First-principles data

Crystal, Symmetry, System, Method, Remark, Result
Pd3Ag2Hg2, C2/c, -, PET-MAD-S 1.6 (machine-learned potential), -, E_f -0.2 eV atom⁻¹
CdZnSiGeAs4, I-4, -, r²SCAN, -, E_f -0.2 eV atom⁻¹
Hf6PtTe2, P31m, "neutral tellurium vacancy, 27-atom cell, chemical potentials of the pure elements", OFR2, doubtful: it includes the strain energy of another functional's geometry, energy of formation 3.8 eV
In4Ga3AlN8, Cmm2, -, HSE, -, calculated largest eigenvalue gap in the neighborhood of the Fermi level 1.724 eV; calculated energy of the lowest unoccupied state relative to the highest occupied state 1.724 eV
Pd3Au12In, P4/mmm, -, HSE, -, electronic density of states near the Fermi level (within about 0.4 eV) 0.228 states/eV per atom
V2CoNi2Si4, P3m1, "(11-20) surface, 3.8 Å film", PBEsol+DMFT, -, largest local d moment surviving at long times in the paramagnet 2.761 μ_B; largest instantaneous d-shell magnetic moment 3.111 μ_B
LuMn6Sn6, P6/mmm, "substitutional lead impurity at the tin site (site 2 of 3), 1 out of 18", r²SCAN, -, substitution energy E_sub 0.4 eV
CdHgZn2Te4(010) surface, Cm, slab thickness = 4.4 Å, r²SCAN, -, ionisation energy 5.7 eV
Ga4AlP2As3, Imm2, "neutral antisite phosphorus on the gallium sublattice (site 4 of 4), periodic cell with 50 atoms", HSE, -, average displacement of first-nearest-neighbor atoms away from the defect site 0.023 angstrom; largest atomic shift in the host crystal 0.160 angstrom
SiSn, Pmm2, -, N12, -, calculated energy of the lowest unoccupied state relative to the highest occupied state 0.000 eV
Ti6C3N2, C2/m, "substitutional oxygen impurity at the carbon site (site 1 of 2), 1 out of 9", GGA-PBEsol, -, electronic density of states near the Fermi level (within about 0.4 eV) 0.340 states/eV per atom
HfZrPd4In2(11-20) surface, P-6m2, slab thickness = 6.7 Å, HSE, -, calculated electronic band gap 0.0 eV